Relaxed structures from a DFT study of the aqueous cleavage of the Ga-As bond of Ga(OH)2(H2O)-AsH2 (a cluster model of GaAs) by HF; 4 further explicit waters

They can include metastable forms and fragments. Learned potentials proposed many of the starting structures.

The reactants' complex (1 As, 1 F, 1 Ga, 15 H and 7 O atoms, singlet), relaxed in B3LYP-D4 in a continuum of water:
25
pbc="F F F"
O 0.045 1.342 0.901
Ga 1.58 0.174 0.531
O 0.7 -1.029 -0.775
O -3.047 0.031 -1.275
As 3.409 1.382 -0.474
F -0.691 0.169 -2.409
O 1.51 -0.898 2.048
O -2.086 -0.116 1.283
O -0.392 2.546 -1.394
O -0.548 -2.439 1.256
H -0.147 1.896 0.078
H 0.14 -1.685 -0.298
H -2.181 0.048 -1.765
H -3.5 -0.769 -1.581
H 4.376 0.222 -0.256
H 3.779 2.041 0.852
H -0.803 0.808 1.089
H 2.38 -1.253 2.286
H 0.106 -0.546 -1.479
H -2.503 -0.093 0.384
H -1.686 -1.012 1.343
H -0.48 1.683 -1.886
H 0.435 2.941 -1.711
H -0.633 -3.369 1.516
H 0.239 -2.072 1.736

The products' complex (1 As, 1 F, 1 Ga, 15 H and 7 O atoms, singlet), relaxed in B3LYP-D4 in a continuum of water:
25
pbc="F F F"
O -0.623 -1.876 0.097
Ga 0.188 -0.228 0.181
O 0.49 0.246 -1.648
O 1.838 -0.051 0.973
As 0.129 -1.495 3.76
F -0.976 1.023 0.829
O -2.827 -1.776 -1.445
O 2.853 2.405 0.551
O -1.638 -0.006 -3.103
O 1.693 2.53 -1.887
H -0.732 -2.27 0.976
H 0.924 1.157 -1.784
H 1.796 -0.337 1.902
H 2.486 1.511 0.793
H -1.236 -0.83 3.635
H -0.373 -2.825 3.206
H 1.071 3.273 -1.924
H -3.551 -1.377 -0.94
H -0.103 -1.909 5.209
H 2.129 2.594 -0.994
H 2.473 3.02 1.196
H -2.151 -0.666 -2.563
H -1.469 -0.441 -3.953
H -2.067 -1.844 -0.806
H -0.321 0.17 -2.259

An intermediate (1 As, 1 F, 1 Ga, 15 H and 7 O atoms, singlet), relaxed in B3LYP-D4 in a continuum of water:
25
pbc="F F F"
O -1.624 -0.096 -0.479
Ga -0.254 -1.38 -0.586
O 1.289 -0.281 -0.089
O 1.681 1.536 -1.944
As 0.01 -2.695 -2.597
F -0.391 -2.355 0.995
O 0.935 0.893 2.201
O -1.616 1.67 1.561
O 0.434 -1.535 3.419
O -0.989 1.952 -2.147
H -2.487 -0.458 -0.73
H 1.508 0.407 -0.794
H 0.724 1.754 -2.1
H 1.995 1.145 -2.774
H 1.44 -3.08 -2.226
H 0.465 -1.464 -3.377
H 0.017 1.241 2.072
H 0.814 0.086 2.757
H 0.153 -1.917 2.556
H -1.696 0.996 0.833
H -2.273 1.408 2.223
H 1.185 0.212 0.799
H 1.222 -2.038 3.674
H -1.279 1.225 -1.534
H -1.264 2.773 -1.714

An intermediate (1 As, 1 F, 1 Ga, 15 H and 7 O atoms, singlet), relaxed in B3LYP-D4 in a continuum of water:
25
pbc="F F F"
O -1.475 -0.842 1.234
Ga -0.383 0.649 1.067
O 1.359 0.152 1.467
O -0.579 1.36 -0.643
As -1.126 2.47 2.583
F -2.404 2.831 -1.102
O -0.669 -2.552 -0.664
O 2.037 -1.997 -0.082
O -0.248 -0.558 -2.555
O 2.535 -0.8 -2.488
H -1.427 -1.228 2.122
H 1.981 0.889 1.374
H -0.467 0.684 -1.363
H -1.617 2.18 -0.904
H -0.351 3.747 2.479
H -2.545 2.914 2.406
H 2.449 -1.226 -1.595
H -1.049 -2.002 0.076
H -1.05 2.144 4.043
H 1.845 -1.221 0.505
H 1.146 -2.349 -0.294
H 0.733 -0.593 -2.637
H -0.464 -1.338 -1.995
H -1.202 -3.359 -0.712
H 2.974 0.047 -2.321

An intermediate (1 As, 1 F, 1 Ga, 15 H and 7 O atoms, singlet), relaxed in B3LYP-D4 in a continuum of water:
25
pbc="F F F"
O 0.969 1.969 0.059
Ga -0.682 1.119 0.024
O -0.664 -0.761 0.424
O -0.445 0.827 -1.986
As -0.95 1.429 2.795
F 1.208 -1.534 1.648
O -2.326 1.892 -0.287
O 2.727 -0.153 -0.059
O 1.48 -0.896 -2.379
O -0.626 -2.599 -1.622
H 1.131 2.408 0.907
H -0.723 -1.363 -0.358
H 0.311 0.188 -2.21
H -1.238 0.482 -2.428
H 0.197 1.043 3.7
H -1.223 2.793 3.388
H -0.591 -3.512 -1.292
H 0.208 -1.124 1.025
H -2.044 0.673 3.515
H 2.194 0.679 -0.021
H 2.278 -0.726 0.61
H 2.005 -0.708 -1.557
H 0.917 -1.665 -2.153
H -2.774 2.132 0.537
H -1.339 -2.595 -2.28

An intermediate (1 As, 1 F, 1 Ga, 15 H and 7 O atoms, singlet), relaxed in B3LYP-D4 in a continuum of water:
25
pbc="F F F"
O -0.854 -1.957 0.309
Ga -1.393 -0.182 0.387
O -0.172 1.229 0.31
O -1.677 -0.117 -1.634
As -1.159 -0.154 3.163
F -3.171 0.19 0.653
O 1.08 2.203 -1.885
O 2.358 0.239 0.751
O 0.594 -0.336 -2.875
O 1.619 -1.914 -0.876
H -0.757 -2.343 1.192
H -0.3 1.849 1.044
H -0.822 -0.24 -2.174
H -2.304 -0.787 -1.953
H -1.353 1.161 3.883
H -2.071 -0.996 4.025
H 0.729 -2.028 -0.454
H 0.526 2.856 -2.338
H 0.153 -0.546 3.803
H 1.459 0.634 0.618
H 2.968 0.866 0.335
H 1.057 -0.928 -2.228
H 0.895 0.575 -2.645
H 0.565 1.935 -1.081
H 2.03 -1.209 -0.327
